Simulation summary

crystal	space group	method	result
V4InAlC2	P-6m2	DFT-r2SCAN	stiffness matrix element C11 338 GPa; stiffness matrix element C12 74.2 GPa; stiffness matrix element C13 107 GPa; stiffness matrix element C33 313 GPa; stiffness matrix element C44 133 GPa
CaRu₄Sb₁₂	Im3̄, No. 204	DFT-r2SCAN	stiffness matrix element C11 188 GPa; stiffness matrix element C12 57.4 GPa; stiffness matrix element C44 37.2 GPa
GdTa7O19	P-6c2	DFT-r2SCAN	stiffness matrix element C11 274 GPa; stiffness matrix element C12 236 GPa; stiffness matrix element C13 100 GPa; stiffness matrix element C33 400 GPa; stiffness matrix element C44 78.4 GPa
C9H10NO9Sm	P-1	r2SCAN+rVV10	stiffness matrix element C44 17.1 GPa; stiffness matrix element C55 10.7 GPa; stiffness matrix element C66 16.5 GPa; stiffness matrix element C14 -1.6 GPa; stiffness matrix element C15 4.0 GPa; stiffness matrix element C16 -3.1 GPa
CH6N6O5	P-1	r2SCAN+rVV10	stiffness matrix element C44 6.1 GPa; stiffness matrix element C55 20.8 GPa; stiffness matrix element C66 8.1 GPa; stiffness matrix element C14 0.3 GPa; stiffness matrix element C15 -14.4 GPa; stiffness matrix element C16 4.8 GPa
Mg₂In₈Ga	P4/mmm, No. 123	DFT-r2SCAN	stiffness matrix element C11 53.7 GPa; stiffness matrix element C12 40.8 GPa; stiffness matrix element C13 37.7 GPa; stiffness matrix element C33 60.8 GPa; stiffness matrix element C44 3.4 GPa; stiffness matrix element C66 10.7 GPa
SmPdSi	Pnma, No. 62	DFT-r2SCAN	stiffness matrix element C44 68.1 GPa; stiffness matrix element C55 57.2 GPa; stiffness matrix element C66 48.4 GPa
potassium dimolybdate	P1̄, No. 2	DFT-r2SCAN	stiffness matrix element C45 3.5 GPa; stiffness matrix element C46 -3.3 GPa; stiffness matrix element C56 -7.1 GPa
ordered Ga₀.₇₅Al₀.₂₅N	Cm, No. 8	DFT-r2SCAN	stiffness matrix element C46 -7.3 GPa
Sc₅Rh₆Au	Immm, No. 71	DFT-r2SCAN	stiffness matrix element C44 66.1 GPa; stiffness matrix element C55 58.5 GPa; stiffness matrix element C66 68.1 GPa
UOCl₂	Pbam, No. 55	r2SCAN+U	stiffness matrix element C11 44.7 GPa; stiffness matrix element C12 14.3 GPa; stiffness matrix element C13 21.7 GPa; stiffness matrix element C22 54.8 GPa; stiffness matrix element C23 15.5 GPa; stiffness matrix element C33 121 GPa
Hf₂PdPtSn₂	Pm, No. 6	DFT-r2SCAN	stiffness matrix element C11 241 GPa; stiffness matrix element C12 98.6 GPa; stiffness matrix element C13 91.0 GPa; stiffness matrix element C22 241 GPa; stiffness matrix element C23 91.0 GPa; stiffness matrix element C33 248 GPa
CaPd₃S₄	Pm3̄n, No. 223	DFT-r2SCAN	stiffness matrix element C11 169 GPa; stiffness matrix element C12 74.8 GPa; stiffness matrix element C44 27.7 GPa
Sc₇V₉O₂₄	P1, No. 1	r2SCAN+U	stiffness matrix element C45 7.4 GPa; stiffness matrix element C46 -1.5 GPa; stiffness matrix element C56 2.1 GPa
PtSnSe₄	P2/m, No. 10	r2SCAN+rVV10	stiffness matrix element C11 141 GPa; stiffness matrix element C12 36.8 GPa; stiffness matrix element C13 20.7 GPa; stiffness matrix element C22 143 GPa; stiffness matrix element C23 20.6 GPa; stiffness matrix element C33 27.8 GPa
Sr₃P₃N₇	P2/c, No. 13	DFT-r2SCAN	stiffness matrix element C46 -11.9 GPa